DFT results

At the DFT (r2SCAN) level, BaNiIn6 [P4/mmm] shows a resistivity times mean free path along worst axis of 34.0 ×10⁻¹⁶ Ω m².
According to DFT (r2SCAN), Zr3Ru2Pt intermetallic [#123] has a resistivity times mean free path along worst axis of 12.9 ×10⁻¹⁶ Ω m².
According to DFT (r2SCAN), La2Pd3Al5 intermetallic [#72] has a resistivity times mean free path along worst axis of 39.3 ×10⁻¹⁶ Ω m².
According to DFT (r2SCAN), Sc2CoNiGa4 [Amm2] has a resistivity times mean free path along worst axis of 17.0 ×10⁻¹⁶ Ω m².
At the DFT (r2SCAN) level, the lanthanum yttrium sulfide LaY4S6 [#63] shows a resistivity times mean free path along worst axis of 129 ×10⁻¹⁶ Ω m².
According to DFT (r2SCAN), the palladium zinc arsenide Pd5ZnAs [#123] has a resistivity times mean free path along worst axis of 17.7 ×10⁻¹⁶ Ω m².
According to DFT (r2SCAN), the lanthanum nickel indium germanide La4Ni2InGe4 [#12] has a resistivity times mean free path along worst axis of 55.4 ×10⁻¹⁶ Ω m².
According to DFT (r2SCAN), the yttrium copper arsenide Y2CuAs2 [#194] has a resistivity times mean free path along worst axis of 42.4 ×10⁻¹⁶ Ω m².
According to DFT (r2SCAN), La2Mg5Zn12 intermetallic [#166] has a resistivity times mean free path along worst axis of 22.7 ×10⁻¹⁶ Ω m².
At the DFT (r2SCAN) level, Ni7Ir2Cu2 [P-1] shows a resistivity times mean free path along worst axis of 15.9 ×10⁻¹⁶ Ω m² and a spin polarisation of current of 46 %.
At the r2SCAN+rVV10 level, the silver cadmium gallium selenide AgCd2GaSe4 [#6] shows a resistivity times mean free path along worst axis of 843 ×10⁻¹⁶ Ω m².
According to DFT (r2SCAN), YCu3Ga2 intermetallic [#65] has a resistivity times mean free path along worst axis of 12.4 ×10⁻¹⁶ Ω m².
According to DFT (r2SCAN), YHfPd4Al2 intermetallic [#187] has a resistivity times mean free path along worst axis of 20.2 ×10⁻¹⁶ Ω m².
According to DFT (r2SCAN), La3Cu2Zn intermetallic [#65] has a resistivity times mean free path along worst axis of 15.4 ×10⁻¹⁶ Ω m².
At the DFT (r2SCAN) level, Mg2AgIn [P4/mmm] shows a resistivity times mean free path along worst axis of 10.7 ×10⁻¹⁶ Ω m².
According to DFT (r2SCAN), Ba3Cu11 intermetallic [#71] has a resistivity times mean free path along worst axis of 35.6 ×10⁻¹⁶ Ω m².
According to DFT (r2SCAN), NiAsP [#31] has a resistivity times mean free path along worst axis of 25.3 ×10⁻¹⁶ Ω m².
At the DFT (r2SCAN) level, La2Cu3InGa4 intermetallic [#115] shows a resistivity times mean free path along worst axis of 25.1 ×10⁻¹⁶ Ω m².
At the DFT (r2SCAN) level, Zr3NiRh2Zn3 [P-62m] shows a resistivity times mean free path along worst axis of 20.6 ×10⁻¹⁶ Ω m².
At the r2SCAN+rVV10 level, Ti3TaSe8 [R-3m] shows a resistivity times mean free path along worst axis of 137 ×10⁻¹⁶ Ω m².
At the DFT (r2SCAN) level, ZrTi7Ni5 intermetallic [#44] shows a resistivity times mean free path along worst axis of 22.8 ×10⁻¹⁶ Ω m² and a spin polarisation of current of 2 %.
At the r2SCAN+rVV10 level, Ag2PS5 [#8] shows a resistivity times mean free path along worst axis of 335 ×10⁻¹⁶ Ω m².
According to DFT (r2SCAN), WMo9 [P4/mmm] has a resistivity times mean free path along worst axis of 7.25 ×10⁻¹⁶ Ω m².
According to DFT (r2SCAN), ScCu5Al2 [P4/mmm] has a resistivity times mean free path along worst axis of 13.5 ×10⁻¹⁶ Ω m².
According to DFT (r2SCAN), Ba8RhCuAu2 intermetallic [#10] has a resistivity times mean free path along worst axis of 46.3 ×10⁻¹⁶ Ω m².
According to DFT (r2SCAN), MgRuZn2 intermetallic [#123] has a resistivity times mean free path along worst axis of 16.1 ×10⁻¹⁶ Ω m² and a spin polarisation of current of 13 %.
According to DFT (r2SCAN), the cobalt aluminum silicide CoAl2Si2 [#12] has a resistivity times mean free path along worst axis of 25.6 ×10⁻¹⁶ Ω m².
According to DFT (r2SCAN), the platinum gold antimonide PtAuSb [#12] has a resistivity times mean free path along worst axis of 20.8 ×10⁻¹⁶ Ω m².
According to r2SCAN+rVV10, the magnesium titanium sulfide MgTi8S16 [#164] has a resistivity times mean free path along worst axis of 321 ×10⁻¹⁶ Ω m².
At the DFT (r2SCAN) level, CrIr8 intermetallic [#139] shows a resistivity times mean free path along worst axis of 6.80 ×10⁻¹⁶ Ω m² and a spin polarisation of current of 32 %.
At the r2SCAN+rVV10 level, the yttrium gallium telluride Y6GaTe5 [#12] shows a resistivity times mean free path along worst axis of 24.9 ×10⁻¹⁶ Ω m².
At the DFT (r2SCAN) level, the rhodium sulfide Rh3S8 [#148] shows a resistivity times mean free path along worst axis of 69.6 ×10⁻¹⁶ Ω m².